Simulation summary

(0 0 1) Ba2 Co1 N2 surface in I4/mmm, no. 139, 6.3 Å film
functional: HSE
remark: doubtful: it includes the strain energy of another functional's geometry
specific surface energy: 0.31 J m-2

rock salt scandium monosulfide in Fm$\bar{3}$m, no. 225, Te substituting for S (TeS), 1 in 16
functional: DFT-LDA
D(E) averaged from about 0.4 eV below to about 0.4 eV above E$_{F}$: 0.567 states/eV per atom

Fe1 Ge1 Ru1 Ti1 in F$\bar{4}$3m, no. 216
functional: r²SCAN
unit-cell edge length a: 5.907 Å
ρ: 8.940 g/cm³
average nearest-neighbor distance ⟨d$_{NN}$⟩: 2.558 Å
shortest interatomic distance d$_{min}$: 2.558 Å

S1 Sb6 Te8, neutral missing Sb atom (VSb) (site 3 of 3) in a sheet, 30-atom cell
functional: DFT-LDA
remark: doubtful
work function φ: 5.44 eV

(0 1 0) Hg2 Mg1 Te3 surface in Imm2, no. 44, 13.8 Å film
functional: TASK
ionization potential (IP): 5.56 eV

monoclinic As2 B1 Ga2 Sb1 in Cm, substitutional Zn impurity at the B site, 1 of 5 replaced
functional: MS2
remark: doubtful: it includes the strain energy of another functional's geometry
substitutional energy: -0.01 eV

Sc4Ru3Si in P4/mmm, (110) surface, 9.1 Å film
functional: HSE
D(E) averaged from about 0.2 eV below to about 0.2 eV above E$_{F}$: 0.533 states/eV per atom

Ca2 P1 Pt1 in Amm2, no. 38
functional: r2SCAN+SOC
remark: doubtful: it includes the strain energy of another functional's geometry
E$_{f}$: -1.09 eV atom⁻¹

Al1 Mn1 S4 Y1 in Imma, no. 74
functional: GGA-PBEsol
remark: not the ground state; doubtful: the moment doesn't fit the electron count, so bands are partly filled on this k-mesh
D(E) averaged from about 0.4 eV below to about 0.4 eV above E$_{F}$: 0.174 states/eV per atom
spin polarization P close to the Fermi level: 60.57 %
largest single-site spin moment (m$_{max}$): 4.244 μ_B

Mo2RhNi in I4/mmm
functional: DFT-LDA
D(E) averaged from about 0.2 eV below to about 0.2 eV above E$_{F}$: 0.964 states/eV per atom
mean Fermi velocity ⟨v$_{F}$⟩: 3.515 10⁵ m/s
Hill-averaged shear modulus G$_{H}$: 126.3 GPa
Young's modulus (Voigt–Reuss–Hill average): 331.9 GPa
C$_{11}$: 382.7 GPa
C$_{12}$: 279.4 GPa

Al1 As1 In2 Sb2 in Pm, no. 6, neutral In-on-Al antisite (InAl) (next to 2 As and 2 Sb), 24-atom cell
functional: HSE
calculated largest eigenvalue gap in the neighborhood of the Fermi level: 0.484 eV
calculated ε(lowest unoccupied) − ε(highest occupied): 0.484 eV

Ge1 Hf1 O8 Si2 in Immm, no. 71, neutral Si-on-Hf antisite (SiHf), 48-atom cell, from the pure elements
functional: r2SCAN+rVV10
remark: doubtful: it includes the strain energy of another functional's geometry
defect formation enthalpy ΔH$_{f}$: 1.94 eV

Ge1 Sb1 Te1 in Pnna, no. 52, isolated sheet, 1 layer
functional: HISS
calculated band-gap energy: 2.11 eV

Li1 O2 Ta1 in P6$_{3}$/mmc, no. 194
functional: DFT-LDA
remark: doubtful
electron effective mass m*: 1.42 m_e

B20 PtAl, Bi substituting for Pt (BiPt), 1 in 16
functional: optB88-vdW
remark: doubtful: it includes the strain energy of another functional's geometry
substitutional energy: 4.73 eV

As1 Cd2 Mg2 Te7 Zn4 in P1, no. 1, close pair
functional: r2SCAN+D3(BJ)
remark: doubtful
net spin magnetic moment per cell: 0.289 μ_B
largest single-site spin moment (m$_{max}$): 0.035 μ_B

C2 N2 Ni1 S2 in C2/m, no. 12, neutral N-on-S antisite (NS), 42-atom cell, from the pure elements
functional: vdW-DF
remark: doubtful: it includes the strain energy of another functional's geometry
defect formation enthalpy ΔH$_{f}$: 1.50 eV

Mo3 Nb1 in Immm, no. 71
functional: optPBE-vdW
V/N: 16.4 Å^3/atom

Ce1 H2 O6 P2 in P$\bar{3}$m1, no. 164, isolated sheet, 1 layer
functional: r2SCAN+D3(BJ)
ionization potential (IP): 7.04 eV

Fe5 Pd1 Pt4 in P2/m, no. 10
functional: r²SCAN
D(E) averaged from about 0.4 eV below to about 0.4 eV above E$_{F}$: 0.627 states/eV per atom
spin polarization P close to the Fermi level: -54.22 %
largest single-site spin moment (m$_{max}$): 3.331 μ_B

Ta2TiC3 in P-3m1, neutral Ti-on-Ta antisite (site 1 of 2), 48-atom cell, from the pure elements
functional: HSE
remark: doubtful: it includes the strain energy of another functional's geometry
defect formation enthalpy ΔH$_{f}$: -0.94 eV

Ag1 Al4 Co2 in R$\bar{3}$m, no. 166, neutral missing Ag atom (VAg), 28-atom cell
functional: MS0
D(E) averaged from about 0.4 eV below to about 0.4 eV above E$_{F}$: 0.445 states/eV per atom
spin polarization P close to the Fermi level: -23.74 %
net spin magnetic moment per cell: 7.301 μ_B
largest single-site spin moment (m$_{max}$): 1.090 μ_B

In4PSb3 in R3m
functional: PET-OMAD-S (machine-learned potential)
remark: without LO-TO splitting
highest Γ-point phonon frequency: 294 1/cm

(1 1 0) Mn1 Sn4 Te5 surface in I4, no. 79, 13.8 Å film
functional: HSE
remark: not the ground state
ionization potential (IP): 4.53 eV